Simulation summary

Task: estimate the r2SCAN result for Gd4CoCd [F-43m].
Answer: average volume of gadolinium atoms by Bader partitioning 24.7 Å^3, average volume of cobalt atoms by Bader partitioning 27.2 Å^3 and average volume of cadmium atoms by Bader partitioning 31.6 Å^3

Task: estimate the r2SCAN result for HfGeS [I4/mmm].
Answer: average volume of hafnium atoms by Bader partitioning 13.0 Å^3, average volume of germanium atoms by Bader partitioning 18.4 Å^3 and average volume of sulfur atoms by Bader partitioning 20.8 Å^3

Q: What does r2SCAN+rVV10 give for BaCa2CdS4 [Cmcm]?
A: The average volume of barium atoms by Bader partitioning is 26.8 Å^3, the average volume of calcium atoms by Bader partitioning is 13.6 Å^3, the average volume of cadmium atoms by Bader partitioning is 18.1 Å^3 and the average volume of sulfur atoms by Bader partitioning is 32.4 Å^3.

Task: estimate the r2SCAN result for NaLaRhH5 [P4/nmm].
Answer: average volume of sodium atoms by Bader partitioning 9.9 Å^3, average volume of lanthanum atoms by Bader partitioning 22.5 Å^3, average volume of rhodium atoms by Bader partitioning 21.8 Å^3 and average volume of hydrogen atoms by Bader partitioning 9.6 Å^3

Task: estimate the r2SCAN result for Li4CaP2 [R-3m].
Answer: average volume of lithium atoms by Bader partitioning 3.7 Å^3, average volume of calcium atoms by Bader partitioning 14.4 Å^3 and average volume of phosphorus atoms by Bader partitioning 43.5 Å^3

Task: estimate the r2SCAN result for CuPtPSe2 [Cmc21].
Answer: average volume of copper atoms by Bader partitioning 14.0 Å^3, average volume of platinum atoms by Bader partitioning 18.3 Å^3, average volume of phosphorus atoms by Bader partitioning 15.4 Å^3 and average volume of selenium atoms by Bader partitioning 22.5 Å^3

Task: estimate the r2SCAN result for ScGaAl [P-6m2].
Answer: average volume of scandium atoms by Bader partitioning 12.1 Å^3, average volume of gallium atoms by Bader partitioning 26.7 Å^3 and average volume of aluminum atoms by Bader partitioning 14.4 Å^3

Task: estimate the r2SCAN result for Ti4Nb2Al3C3 [C2/c].
Answer: average volume of titanium atoms by Bader partitioning 9.9 Å^3, average volume of niobium atoms by Bader partitioning 14.9 Å^3, average volume of aluminum atoms by Bader partitioning 20.8 Å^3 and average volume of carbon atoms by Bader partitioning 12.2 Å^3

Q: What does r2SCAN+U give for Na5Ca2Fe3(PO4)6 [P1]?
A: The average volume of sodium atoms by Bader partitioning is 8.7 Å^3, the average volume of calcium atoms by Bader partitioning is 11.4 Å^3, the average volume of iron atoms by Bader partitioning is 7.8 Å^3, the average volume of phosphorus atoms by Bader partitioning is 2.8 Å^3 and the average volume of oxygen atoms by Bader partitioning is 14.7 Å^3.

Task: estimate the r2SCAN+rVV10 result for Sr2Pd3Sb3 [Immm].
Answer: average volume of strontium atoms by Bader partitioning 19.6 Å^3, average volume of palladium atoms by Bader partitioning 23.8 Å^3 and average volume of antimony atoms by Bader partitioning 28.8 Å^3

Task: estimate the r2SCAN result for Sc4HfAg3 [P4/mmm].
Answer: average volume of scandium atoms by Bader partitioning 12.7 Å^3, average volume of hafnium atoms by Bader partitioning 32.8 Å^3 and average volume of silver atoms by Bader partitioning 27.4 Å^3

Task: estimate the r2SCAN result for MgIn5Sn2 [Pbam].
Answer: average volume of magnesium atoms by Bader partitioning 8.9 Å^3, average volume of indium atoms by Bader partitioning 26.6 Å^3 and average volume of tin atoms by Bader partitioning 31.5 Å^3

Task: estimate the r2SCAN result for Ba3Ca2Au4 [C2/m].
Answer: average volume of barium atoms by Bader partitioning 31.1 Å^3, average volume of calcium atoms by Bader partitioning 17.4 Å^3 and average volume of gold atoms by Bader partitioning 41.9 Å^3

Q: What does r2SCAN+rVV10 give for CsAg2I2Cl [Cmcm]?
A: The average volume of cesium atoms by Bader partitioning is 39.4 Å^3, the average volume of silver atoms by Bader partitioning is 22.7 Å^3, the average volume of iodine atoms by Bader partitioning is 48.5 Å^3 and the average volume of chlorine atoms by Bader partitioning is 29.0 Å^3.

Q: What does r2SCAN give for La2Au3Sb [Pmm2]?
A: The average volume of lanthanum atoms by Bader partitioning is 22.5 Å^3, the average volume of gold atoms by Bader partitioning is 26.8 Å^3 and the average volume of antimony atoms by Bader partitioning is 29.1 Å^3.

Task: estimate the r2SCAN result for K2BiNpO6 [Fm-3m].
Answer: average volume of potassium atoms by Bader partitioning 19.0 Å^3, average volume of bismuth atoms by Bader partitioning 17.0 Å^3, average volume of neptunium atoms by Bader partitioning 13.1 Å^3 and average volume of oxygen atoms by Bader partitioning 15.7 Å^3

Q: What does r2SCAN give for Fe2Co3Ni4 [C2/m]?
A: The average volume of iron atoms by Bader partitioning is 10.5 Å^3, the average volume of cobalt atoms by Bader partitioning is 11.0 Å^3 and the average volume of nickel atoms by Bader partitioning is 11.0 Å^3.

Task: estimate the r2SCAN result for Ca2InGe [Amm2].
Answer: average volume of calcium atoms by Bader partitioning 16.0 Å^3, average volume of indium atoms by Bader partitioning 40.0 Å^3 and average volume of germanium atoms by Bader partitioning 39.4 Å^3

Q: What does r2SCAN+rVV10 give for HfS2 [R-3m]?
A: The average volume of hafnium atoms by Bader partitioning is 12.0 Å^3 and the average volume of sulfur atoms by Bader partitioning is 28.3 Å^3.

Task: estimate the r2SCAN result for BaLa5In3 [P-62m].
Answer: average volume of barium atoms by Bader partitioning 30.1 Å^3, average volume of lanthanum atoms by Bader partitioning 29.5 Å^3 and average volume of indium atoms by Bader partitioning 43.6 Å^3

Task: estimate the r2SCAN+rVV10 result for BaY5Bi6 [C2/m].
Answer: average volume of barium atoms by Bader partitioning 26.9 Å^3, average volume of yttrium atoms by Bader partitioning 18.1 Å^3 and average volume of bismuth atoms by Bader partitioning 46.6 Å^3

Q: What does r2SCAN+rVV10 give for C8H11N5 [P-1]?
A: The average volume of carbon atoms by Bader partitioning is 10.4 Å^3, the average volume of hydrogen atoms by Bader partitioning is 5.5 Å^3 and the average volume of nitrogen atoms by Bader partitioning is 14.0 Å^3.

Task: estimate the r2SCAN result for CaNiSi2 [R-3m].
Answer: average volume of calcium atoms by Bader partitioning 14.0 Å^3, average volume of nickel atoms by Bader partitioning 15.8 Å^3 and average volume of silicon atoms by Bader partitioning 19.8 Å^3

Q: What does r2SCAN+U give for CoCrO4·H2O [C2/c]?
A: The average volume of cobalt atoms by Bader partitioning is 9.1 Å^3, the average volume of chromium atoms by Bader partitioning is 7.1 Å^3, the average volume of oxygen atoms by Bader partitioning is 15.5 Å^3 and the average volume of hydrogen atoms by Bader partitioning is 1.8 Å^3.